## Pd(111) on Y₂Ti₂O₇(110)
r²SCAN+rVV10 with HSE06 band edges results
remark: this method failed a lab check: a barrier's change between two metals on one substrate
electron barrier: 1.54 eV
hole barrier: 2.96 eV